{"formula": "IrRhNi2Al4", "case": "(11-20) film, about 8 Å thick ({110} on the underlying cubic axes), with Ga for the outermost Al", "xc": "HSE06", "computed band gap [eV]": 0.00}